Computed values

## CaZrN₂ [#166]
DD-r2SCANH with spin-orbit coupling results
lowest direct band-to-band transition energy minus band gap in DD-r2SCANH: 0.69 eV

## I2O5 [C2]
DD-r2SCANH with spin-orbit coupling results
lowest direct band-to-band transition energy minus band gap in DD-r2SCANH: 0.06 eV

## TlLaSe₂ [#166]
DD-r2SCANH with spin-orbit coupling results
lowest direct band-to-band transition energy minus band gap in DD-r2SCANH: 0.50 eV

## Cs₂SnCl₄ [#41]
DD-r2SCANH with spin-orbit coupling results
lowest direct band-to-band transition energy minus band gap in DD-r2SCANH: 0.06 eV

## sphalerite (ZnS)
DD-r2SCANH with spin-orbit coupling results
lowest direct band-to-band transition energy minus band gap in DD-r2SCANH: 0.00 eV

## CsNbB₂O₆ [#31]
DD-r2SCANH with spin-orbit coupling results
lowest direct band-to-band transition energy minus band gap in DD-r2SCANH: 0.30 eV

## Cd₂Ge₃O₈ [#12]
DD-r2SCANH with spin-orbit coupling results
lowest direct band-to-band transition energy minus band gap in DD-r2SCANH: 0.09 eV

## SrZn₂O₃ [#36]
DD-r2SCANH with spin-orbit coupling results
lowest direct band-to-band transition energy minus band gap in DD-r2SCANH: 0.00 eV

## CsBSe₂ [#15]
DD-r2SCANH with spin-orbit coupling results
lowest direct band-to-band transition energy minus band gap in DD-r2SCANH: 0.24 eV

## LiBrCl₂ [#12]
DD-r2SCANH with spin-orbit coupling results
lowest direct band-to-band transition energy minus band gap in DD-r2SCANH: 0.06 eV

## Zn₂PCl [#33]
DD-r2SCANH with spin-orbit coupling results
lowest direct band-to-band transition energy minus band gap in DD-r2SCANH: 0.04 eV

## hexagonal YGaO₃ [#185]
DD-r2SCANH with spin-orbit coupling results
lowest direct band-to-band transition energy minus band gap in DD-r2SCANH: 0.03 eV

## Cs₂CeCl₆ [#164]
DD-r2SCANH with spin-orbit coupling results
lowest direct band-to-band transition energy minus band gap in DD-r2SCANH: 0.04 eV

## petedunnite (CaZnSi2O6) [C2/c]
DD-r2SCANH with spin-orbit coupling results
lowest direct band-to-band transition energy minus band gap in DD-r2SCANH: 0.20 eV

## BaGaGeH [P3m1]
DD-r2SCANH with spin-orbit coupling results
lowest direct band-to-band transition energy minus band gap in DD-r2SCANH: 0.00 eV

## orthorhombic CaBr₂
DD-r2SCANH with spin-orbit coupling results
lowest direct band-to-band transition energy minus band gap in DD-r2SCANH: 0.00 eV

## LiC₂O₂ [#87]
DD-r2SCANH results
lowest direct band-to-band transition energy minus band gap in DD-r2SCANH: 0.17 eV

## LiI·H2O [Pmma]
DD-r2SCANH with spin-orbit coupling results
lowest direct band-to-band transition energy minus band gap in DD-r2SCANH: 0.08 eV

## Ba₂SmTaO₆ [#12]
DD-r2SCANH results
remark: 4f levels left out
lowest direct band-to-band transition energy minus band gap in DD-r2SCANH: 0.07 eV

## Rb₂O₂ [#71]
DD-r2SCANH with spin-orbit coupling results
lowest direct band-to-band transition energy minus band gap in DD-r2SCANH: 0.09 eV

## Tl₂SrSe₂ [#166]
DD-r2SCANH with spin-orbit coupling results
lowest direct band-to-band transition energy minus band gap in DD-r2SCANH: 0.00 eV

## K₂AuAs [#63]
DD-r2SCANH with spin-orbit coupling results
lowest direct band-to-band transition energy minus band gap in DD-r2SCANH: 0.03 eV

## Sc₂WO₆ [#60]
DD-r2SCANH with spin-orbit coupling results
lowest direct band-to-band transition energy minus band gap in DD-r2SCANH: 0.00 eV

## Cs₂GeCl₄ [#62]
DD-r2SCANH with spin-orbit coupling results
lowest direct band-to-band transition energy minus band gap in DD-r2SCANH: 0.10 eV